formula, space group, case, functional, surface energy σ [J/m2]
zirconium copper germanide (Zr2CuGe4), Cmcm, (010) surface plane, r²SCAN, 1.35
K2HgSnTe4, I-42m, (211) surface, r²SCAN, 0.26
praseodymium rhenium silicide (PrRe4Si2), Cmmm, (010) surface plane, r²SCAN, 1.57
9R Li, R-3m, (01-18) surface, r²SCAN, 0.50
rubidium bichromate (Rb2Cr2O7), C2/c, "(110) surface plane, non-spin-polarized", r²SCAN, 0.21
BiSb2Se4, Cmcm, (021) surface, r2SCAN+rVV10, 0.22
antifluorite dimagnesium silicide, -, (110) surface plane, r2SCAN+rVV10, 0.97
indium monoantimonide-IV, Cmcm, "(001) surface plane, another termination", r2SCAN+rVV10, 0.46
rubidium nickel arsenide (RbNi4As3), P4/mmm, "(001) surface plane, non-spin-polarized", r2SCAN+rVV10, 0.49
low-barium disilicate, -, (100) surface plane, r²SCAN, 0.53
MgSn intermetallic, P4/mmm, (111) surface plane, r²SCAN, 0.50
yttrium scandium sulfide (Y3ScS6), P2_1/m, (10-1) surface plane, r2SCAN+rVV10, 0.94